Simulation summary

| crystal | symmetry | system | method | result |
|---|---|---|---|---|
| tetragonal Fe3CoPd2Ni6 | P4mm | under biaxial strain of +1% in the (110) plane | r2SCAN meta-GGA | cell parameter a 3.635 Å; cell length c 10.77 Å; theoretical density 9.233 g/cm^3; mean nearest-neighbor separation 2.502 Å; shortest Pd nearest-neighbour distance 2.549 Å; longest Pd bond length in the first coordination shell 2.691 Å |
| K3Ag2AuAs2 | P1 | - | HSE06 hybrid DFT | volume per atom 28 Å3/atom |